{"compound": "FePd(001) grown on IrO2(110), fit 2", "method": "r2SCAN+rVV10", "interfacial work of separation [J/m2]": 4.10, "shortest interatomic distance across the interface [angstrom]": 1.84, "ΔΦ (FePd relative to IrO2) [eV]": -1.80}